Simulation summary

With PBEsol on r2SCAN+rVV10 geometries, we obtain for a free-standing (110) film of 8 cation layers cut from monoclinic (P21/c) Hf0.5Zr0.5O2 (Hf and Zr in alternate planes, with 3 H2O taken up on each face per 38 Å² cell) (remark: not checked against measurements; sensitive to the arrangement of H) an abs(E_vac(top face) − E_vac(bottom face)) of 0.10 eV.
With LDA on r2SCAN+rVV10 geometries, we obtain for a substrate-free ZrO2 film 6 cation layers thick, cut parallel to the (010) plane of the monoclinic P21/c crystal (H2O adsorbed on both faces, 4 per 27 Å² on each) (remark: not checked against measurements; some molecules are loosely bound and turn easily; sensitive to the arrangement of H) an abs(E_vac(top face) − E_vac(bottom face)) of 0.02 eV.